Simulation summary

r2SCAN meta-GGA run on C40 TaGe₂(11-21) slab finished: work function φ = 4.37 eV
r2SCAN meta-GGA run on rhombohedral CuRu₅V₃Ge in No. 166 finished: E_f = -0.34 eV/atom
r2SCAN meta-GGA run on cubic Fe₈MnWTa₆Sb₈ in No. 216 finished: maximum magnetic moment on an individual atom = 3.76 μB, magnetization = 0.09 T, modulus of the electron spin polarization P(EF) = 100 %, min(E_non-FM) − EFM = 5.2 meV per magnetic atom
r2SCANh, of the electrons alone, at long wavelengths run on rhombohedral HgCaO₂ in No. 166 finished: optical birefringence = 0.262, refractive index = 1.935